Calculated properties

crystal, system, functional, remark, "log10 of the site-normalized net reaction rate in s⁻¹ at 150 °C, with competing channels neglected", "log10 of the site-normalized net reaction rate in s⁻¹ at 250 °C, with competing channels neglected", "log10 of the site-normalized net reaction rate in s⁻¹ at 350 °C, with competing channels neglected"
amorphous SiO2 surface with an OH density of 4.1 nm⁻², "reaction O-[C4H12NSi]* + HfI4 → O-HfI3* + [C4H12NSi]I at a full inhibitor layer of bis(dimethylamino)dimethylsilane (bound by SiMe2(NMe2)2 + H* → SiC4H12N* + C2H7N; 2.1 per nm²), surface cell area 1.45 nm², p = 10 Pa", transition-state theory on optB88-vdW//r2SCAN+rVV10, not checked against measurements; one patch of a glass that a learned potential made; the slab has a lower form; with estimated vibrations, -13.8, -11.5, -9.9